Dy₃NS₃ in Pnma, orthorhombic | r²SCAN | number of 5d electrons per dysprosium atom in filled states 1.7 | dysprosium 5d band centre (filled states only, valence band top at zero) -2.71 eV | number of 2p electrons per nitrogen atom in filled states 4.1 | nitrogen 2p band centre (filled states only, valence band top at zero) -1.23 eV | number of 3p electrons per sulfur atom in filled states 4.8 | sulfur 3p band centre (filled states only, valence band top at zero) -2.24 eV
MgInGaF6 in P312 | r²SCAN | number of 4p electrons per gallium atom in filled states 0.6 | gallium 4p band centre (filled states only, valence band top at zero) -5.57 eV | number of 2p electrons per fluorine atom in filled states 5.6 | fluorine 2p band centre (filled states only, valence band top at zero) -4.29 eV